First-principles data

When MgSn2 (space group R-3m) is calculated with DFT (r2SCAN), the C_abs/V of a small sphere in water (400–700 nm) is 10 μm²/μm³ and the C_abs/V of a small sphere in water (700–1350 nm) is 2.8 μm²/μm³.
When LaPd2Ag (space group Pmmn) is calculated with DFT (r2SCAN), the C_abs/V of a small sphere in water (400–700 nm) is 17 μm²/μm³ and the C_abs/V of a small sphere in water (700–1350 nm) is 7.0 μm²/μm³.
We ran DFT (r2SCAN) on CuZr4S8 (space group F-43m) and found that its C_abs/V of a small sphere in water (400–700 nm) is 13 μm²/μm³ and its C_abs/V of a small sphere in water (700–1350 nm) is 2.1 μm²/μm³.
When Ca3Cu2In3 (space group C2/m) is calculated with DFT (r2SCAN), the C_abs/V of a small sphere in water (400–700 nm) is 27 μm²/μm³ and the C_abs/V of a small sphere in water (700–1350 nm) is 5.3 μm²/μm³.
When Ca3Pt3Si (space group C2/m) is calculated with DFT (r2SCAN), the C_abs/V of a small sphere in water (400–700 nm) is 22 μm²/μm³ and the C_abs/V of a small sphere in water (700–1350 nm) is 6.7 μm²/μm³.
We ran DFT (r2SCAN) on Ca2Pt2Cu (space group Immm) and found that its C_abs/V of a small sphere in water (400–700 nm) is 18 μm²/μm³ and its C_abs/V of a small sphere in water (700–1350 nm) is 9.1 μm²/μm³.
When Mg8PtBi2 (space group C2/m) is calculated with DFT (r2SCAN), the C_abs/V of a small sphere in water (400–700 nm) is 14 μm²/μm³ and the C_abs/V of a small sphere in water (700–1350 nm) is 5.4 μm²/μm³.
We ran DFT (r2SCAN) on Ti6IrN (space group P-1) and found that its C_abs/V of a small sphere in water (400–700 nm) is 12 μm²/μm³ and its C_abs/V of a small sphere in water (700–1350 nm) is 3.9 μm²/μm³.
When BaRhSn4 (space group Cmcm) is calculated with DFT (r2SCAN), the C_abs/V of a small sphere in water (400–700 nm) is 17 μm²/μm³ and the C_abs/V of a small sphere in water (700–1350 nm) is 4.4 μm²/μm³.
We ran DFT (r2SCAN) on Ca2PdGa6 (space group C2/m) and found that its C_abs/V of a small sphere in water (400–700 nm) is 13 μm²/μm³ and its C_abs/V of a small sphere in water (700–1350 nm) is 4.1 μm²/μm³.
When ZrCoGa5 (space group P4/mmm) is calculated with DFT (r2SCAN), the C_abs/V of a small sphere in water (400–700 nm) is 11 μm²/μm³ and the C_abs/V of a small sphere in water (700–1350 nm) is 5.6 μm²/μm³.
When Y2TiPt9 (space group P4/mmm) is calculated with DFT (r2SCAN), the C_abs/V of a small sphere in water (400–700 nm) is 8.1 μm²/μm³ and the C_abs/V of a small sphere in water (700–1350 nm) is 2.9 μm²/μm³.
We ran DFT (r2SCAN) on Hf2MnRu (space group Fm-3m) and found that its C_abs/V of a small sphere in water (400–700 nm) is 10 μm²/μm³ and its C_abs/V of a small sphere in water (700–1350 nm) is 5.7 μm²/μm³.
We ran DFT (r2SCAN) on HfAuSi (space group C2/m) and found that its C_abs/V of a small sphere in water (400–700 nm) is 13 μm²/μm³ and its C_abs/V of a small sphere in water (700–1350 nm) is 5.2 μm²/μm³.
When BiTiS2 (space group R-3m) is calculated with DFT (r2SCAN), the C_abs/V of a small sphere in water (400–700 nm) is 24 μm²/μm³ and the C_abs/V of a small sphere in water (700–1350 nm) is 8.9 μm²/μm³.
We ran DFT (r2SCAN) on V4Ru5In (space group P4/mmm) and found that its C_abs/V of a small sphere in water (400–700 nm) is 7.2 μm²/μm³ and its C_abs/V of a small sphere in water (700–1350 nm) is 2.9 μm²/μm³.